Calculations on an In atom (bonded to 5 O at 2.05 to 2.27 Å) in amorphous indium gallium zinc oxide with an atomic ratio of In:Ga:Zn = 3:2:1 (defect-free, quenched sample 4) with r2SCAN (remark: such values missed their lab check, which had only other elements; a learned potential made the glass) yield a quadrupole coupling C_Q of ¹¹⁵In of 151 MHz and a field-gradient asymmetry η of 0.73.

Calculations on an In atom (bonded to 5 O; 3.53 Å from the defect) at an O vacancy (charge 0; the missing O was bonded to 2 In and 1 Ga; nearest metals Ga at 1.5 Å, In at 1.6 Å, In at 2.3 Å, In at 3.2 Å and In at 3.5 Å) in amorphous indium gallium zinc oxide with an atomic ratio of In:Ga:Zn = 10:1:1 with r2SCAN (remark: such values missed their lab check, which had only other elements; a learned potential made the glass) yield a quadrupole coupling C_Q of ¹¹⁵In of -217 MHz and a field-gradient asymmetry η of 0.60.

Calculations on an In atom (bonded to 5 O; 3.41 Å from the defect) at interstitial H (charge +1; as a hydroxyl; nearest metals Zn at 2.4 Å, In at 2.6 Å, In at 2.8 Å, In at 2.8 Å and In at 3.4 Å) in a-In-Zn-O (cation ratio In:Zn = 2:1) with r2SCAN (remark: such values missed their lab check, which had only other elements; a learned potential made the glass; includes a lasting rearrangement of the glass) yield a quadrupole coupling C_Q of ¹¹⁵In of 127 MHz and a field-gradient asymmetry η of 0.37.

Calculations on an In atom (bonded to 6 O at 2.13 to 2.41 Å) in a-In-Zn-O (cation ratio In:Zn = 5:1) (defect-free, quenched sample 5) with HSE06 on r²SCAN geometries (remark: such values missed their lab check, which had only other elements; a learned potential made the glass) yield a quadrupole coupling C_Q of ¹¹⁵In of -184 MHz.

Calculations on an In atom (bonded to 6 O; 3.24 Å from the defect) at interstitial H (charge +1; as a hydroxyl; nearest metals Ga at 2.4 Å, Zn at 2.4 Å, Zn at 2.7 Å, In at 3.0 Å and In at 3.2 Å) in amorphous indium gallium zinc oxide with an atomic ratio of In:Ga:Zn = 3:1:1 with r2SCAN (remark: such values missed their lab check, which had only other elements; a learned potential made the glass) yield a quadrupole coupling C_Q of ¹¹⁵In of 230 MHz and a field-gradient asymmetry η of 0.46.

Calculations on an In atom (bonded to 6 O; 3.51 Å from the defect) at interstitial H (charge -1; as a hydroxyl; nearest metals In at 2.4 Å, In at 2.5 Å, In at 2.5 Å, In at 2.9 Å and Ga at 3.2 Å) in a-In-Ga-O (cation ratio In:Ga = 2:1) with HSE06 on r²SCAN geometries (remark: such values missed their lab check, which had only other elements; a learned potential made the glass; it may ionize in a larger cell; metals trap two of the electrons, and in HSE06 such forms are almost never as stable as charge +1; includes a lasting rearrangement of the glass) yield a quadrupole coupling C_Q of ¹¹⁵In of 249 MHz.

Calculations on an In atom (neighbours O at 2.10, 2.16, 2.16, 2.45 and 2.47 Å; H at 1.83 Å; nearest metal Zn at 3.03 Å; 1.83 Å from the defect) at an O vacancy holding two H (charge 0; as two H on metals; the missing O was bonded to 4 In; nearest metals In at 2.2 Å, In at 2.3 Å, In at 2.4 Å, In at 2.8 Å and Zn at 3.0 Å) in amorphous indium gallium zinc oxide with an atomic ratio of In:Ga:Zn = 2:1:3 with HSE06 on r²SCAN geometries (remark: such values missed their lab check, which had only other elements; a learned potential made the glass) yield a quadrupole coupling C_Q of ¹¹⁵In of 226 MHz and a field-gradient asymmetry η of 0.72.

With HSE06 on r²SCAN geometries, we obtain for an In atom (bonded to 6 O at 2.09 to 2.27 Å) in amorphous In-Ga-Zn oxide (In:Ga:Zn = 4:1:1) (defect-free, quenched sample 6) (remark: such values missed their lab check, which had only other elements; a learned potential made the glass) a quadrupole coupling C_Q of ¹¹⁵In of 160 MHz.

Calculations on an In atom (bonded to 6 O at 2.11 to 2.28 Å) in a-In-Ga-O (cation ratio In:Ga = 3:1) (defect-free, quenched sample 5) with r2SCAN (remark: such values missed their lab check, which had only other elements; a learned potential made the glass; the sign means little, as η is near 1) yield a quadrupole coupling C_Q of ¹¹⁵In of -180 MHz and a field-gradient asymmetry η of 0.94.

With HSE06 on r²SCAN geometries, we obtain for an In atom (neighbours O at 2.09, 2.11, 2.25 and 2.26 Å; H at 1.82 Å; nearest metal Zn at 2.86 Å; 1.82 Å from the defect) at an O vacancy with one H 2.4 Å away (charge -1; as H on metal; the missing O was bonded to 1 In and 2 Zn; the metals nearest to the vacant site are Zn at 1.5 Å, Zn at 1.6 Å, In at 2.4 Å, Zn at 2.8 Å and Zn at 2.9 Å) in amorphous indium gallium zinc oxide with an atomic ratio of In:Ga:Zn = 5:1:6 (remark: such values missed their lab check, which had only other elements; a learned potential made the glass; it may ionize in a larger cell; metals trap two of the electrons, and in HSE06 such forms are almost never as stable as charge +1) a quadrupole coupling C_Q of ¹¹⁵In of 304 MHz and a field-gradient asymmetry η of 0.69.

Calculations on an In atom (bonded to 6 O at 2.05 to 2.26 Å) in a-In-Ga-O (cation ratio In:Ga = 1:2) (defect-free, quenched sample 3) with r2SCAN (remark: such values missed their lab check, which had only other elements; a learned potential made the glass) yield a quadrupole coupling C_Q of ¹¹⁵In of -192 MHz and a field-gradient asymmetry η of 0.42.

Calculations on an In atom (bonded to 6 O at 2.05 to 2.25 Å) in In₂O₃ in the amorphous state (defect-free, quenched sample 7) with HSE06 on r²SCAN geometries (remark: such values missed their lab check, which had only other elements; a learned potential made the glass) yield a quadrupole coupling C_Q of ¹¹⁵In of 153 MHz.

With HSE06 on r²SCAN geometries, we obtain for an In atom (bonded to 6 O; 3.71 Å from the defect) at interstitial H (charge -1; as a hydroxyl; nearest metals In at 2.7 Å, Zn at 2.7 Å, Zn at 2.7 Å, Ga at 2.9 Å and Zn at 3.0 Å) in amorphous indium gallium zinc oxide with an atomic ratio of In:Ga:Zn = 2:1:2 (remark: such values missed their lab check, which had only other elements; a learned potential made the glass; metals trap two of the electrons, and in HSE06 such forms are almost never as stable as charge +1; includes a lasting rearrangement of the glass) a quadrupole coupling C_Q of ¹¹⁵In of 166 MHz.

With HSE06 on r²SCAN geometries, we obtain for an In atom (bonded to 5 O; 2.70 Å from the defect) at interstitial H (charge -1; as a hydroxyl; nearest metals Ga at 2.4 Å, In at 2.7 Å, In at 2.8 Å, Ga at 3.0 Å and Ga at 3.1 Å) in a-In-Ga-O (cation ratio In:Ga = 1:1) (remark: such values missed their lab check, which had only other elements; a learned potential made the glass; it may ionize in a larger cell; metals trap two of the electrons, and in HSE06 such forms are almost never as stable as charge +1) a quadrupole coupling C_Q of ¹¹⁵In of 269 MHz.

Calculations on an In atom (bonded to 5 O; 3.80 Å from the defect) at an O vacancy with one H 2.3 Å away (charge -1; as H on metal; the missing O was bonded to 2 In and 2 Zn; the metals nearest to the vacant site are Zn at 1.6 Å, In at 1.8 Å, Zn at 1.9 Å, In at 2.3 Å and Ga at 3.4 Å) in amorphous InGaZnO₄ generated with a cooling rate of 270 K/ps with r2SCAN (remark: such values missed their lab check, which had only other elements; a learned potential made the glass; it may ionize in a larger cell; metals trap two of the electrons, and in HSE06 such forms are almost never as stable as charge +1) yield a quadrupole coupling C_Q of ¹¹⁵In of 315 MHz and a field-gradient asymmetry η of 0.41.

Calculations on an In atom (bonded to 6 O; to 5 O without the defect; 2.79 Å from the defect) at interstitial H (charge -1; as a hydroxyl; nearest metals Zn at 2.4 Å, In at 2.7 Å, In at 2.8 Å, In at 2.8 Å and Ga at 3.4 Å) in amorphous indium gallium zinc oxide with an atomic ratio of In:Ga:Zn = 4:2:3 with r2SCAN (remark: such values missed their lab check, which had only other elements; a learned potential made the glass; it may ionize in a larger cell; metals trap two of the electrons, and in HSE06 such forms are almost never as stable as charge +1; includes a lasting rearrangement of the glass) yield a quadrupole coupling C_Q of ¹¹⁵In of -280 MHz and a field-gradient asymmetry η of 0.88.

With r2SCAN, we obtain for an In atom (bonded to 6 O at 2.11 to 2.34 Å) in a-In-Zn-O (cation ratio In:Zn = 1:1) (defect-free, quenched sample 5) (remark: such values missed their lab check, which had only other elements; a learned potential made the glass) a quadrupole coupling C_Q of ¹¹⁵In of -82 MHz and a field-gradient asymmetry η of 0.52.

With HSE06 on r²SCAN geometries, we obtain for an In atom (bonded to 4 O and 1 H; to 5 O without the defect; 2.11 Å from the defect) at interstitial H (charge -1; as H on metal; nearest metals Zn at 1.8 Å, In at 2.0 Å, In at 2.1 Å, Zn at 2.9 Å and Zn at 2.9 Å) in amorphous In-Zn oxide (In:Zn = 1:2) (remark: such values missed their lab check, which had only other elements; a learned potential made the glass; usually not the lowest form at this charge; includes a lasting rearrangement of the glass) a quadrupole coupling C_Q of ¹¹⁵In of -280 MHz.

With r2SCAN, we obtain for an In atom (with a share of the trapped electrons; neighbours O at 2.12, 2.13, 2.13 and 2.51 Å; nearest metal Ga at 2.53 Å; 3.01 Å from the defect) at interstitial H (charge -1; as a hydroxyl; nearest metals Ga at 2.2 Å, Ga at 2.4 Å, In at 2.7 Å, In at 3.0 Å and Ga at 3.2 Å) in amorphous In-Ga oxide (In:Ga = 1:5) (remark: such values missed their lab check, which had only other elements; a learned potential made the glass; metals trap two of the electrons, and in HSE06 such forms are almost never as stable as charge +1; includes a lasting rearrangement of the glass) a quadrupole coupling C_Q of ¹¹⁵In of -285 MHz and a field-gradient asymmetry η of 0.26.